Computed values

Task: estimate the r2SCAN+rVV10 result for La6OP3S2 (C2/m, monoclinic).
Answer: ħω_p 3.64 eV, RMS Fermi velocity 6.09 ×10⁵ m/s, interconnect figure of merit ρλ 23.7 ×10⁻¹⁶ Ω m², lowest Drude plasma frequency 3.32 eV, plasma frequency along the direction where it is highest 3.96 eV and resistivity × MFP along the best axis 20.8 ×10⁻¹⁶ Ω m²

Task: estimate the r2SCAN result for K5O5Pa (C2/m, monoclinic).
Answer: E above hull 0.0 meV atom⁻¹, atomisation energy per atom 4.54 eV atom⁻¹, crystal density 3.95 g/cc and heat of formation with spin-orbit effects included -2.287 eV atom⁻¹

Q: What does r2SCAN+rVV10 give for C12H10CoN6O6 (P21/c, monoclinic)?
A: The slope of Eg versus pressure is -20.4 meV/GPa, the calculated bandgap volume deformation potential αV is 0.23 eV, the calculated volume deformation potential of the minimum direct band gap is 0.23 eV, the logarithmic volume derivative of the magnetic moment is 0.03 and the incompressibility K is 11.1 GPa.

Task: estimate the r2SCAN shifted to the HSE06 gap result for Zn3P2 (Ia-3).
Answer: long-wavelength index of refraction 3.32, clamped-ion dielectric permittivity ε(∞) 11.0, refractive index n (λ = 589 nm) 4.09, direct absorption onset at α = 1 μm⁻¹ 2.07 eV, calculated absorption edge offset above Eg 0.95 eV and direct absorption onset at α = 10 μm⁻¹ 2.38 eV
Experiment gives Zn3P2 (phase not stated) a refractive index of 3.3 (average over long-wavelength region, measurements span 0.5 to 2.5 um, transmission and reflection).